Simulation summary

isolated slab with 4 metal-atom layers built from bulk ferroelectric Pca21 HfO2 in the (010) orientation, polar along c, each face carrying 2 × 2 F in place of 2 O per 26 Å² by HSE06 on r2SCAN+rVV10 geometries (remark: not checked against measurements; it may have no barrier to the lower form; only metastable; the k-mesh can miss a band edge) => ionisation energy on the higher-vacuum-level side 10.88 eV, ionisation energy on the lower-vacuum-level side 8.42 eV, electron affinity of the surface with the higher vacuum level 4.97 eV, E_vac − E_CBM on the side where the vacuum level is lower 2.51 eV, calculated band-gap energy (counting any surface states) 5.9 eV
a-InGaZnO4 obtained at a quenching rate of 3 K ps⁻¹, O atom (bonded to 1 In, 1 Ga and 2 Zn at 1.94 to 2.20 Å), melt-quench model no. 2, without defects by r2SCAN (remark: such values missed their lab check; a learned potential made the glass) => nuclear quadrupole coupling constant C_Q of ¹⁷O -1.71 MHz, electric field gradient asymmetry parameter 0.81
alpha-quartz silica (space group P3_221), substitutional Pb on the Si site, overall spin moment 0 μB when the defect charge is 0, 1 μB when it is -1 by HISS (remark: such barriers missed their lab check, and real ones can be far lower) => non-radiative hole-capture barrier by Marcus theory, starting from charge state -1 2.45 eV
CH2NCCH/Ru(10-11) by RPBE//rev-vdW-DF2 (remark: the same calculation in rev-vdW-DF2 missed its lab check on binding energies) => adsorption free energy in the harmonic approximation at 200 °C and 10 Pa -1.76 eV, adsorption free energy in the harmonic approximation at 300 °C and 10 Pa -1.46 eV, adsorption free energy in the harmonic approximation at 400 °C and 10 Pa -1.15 eV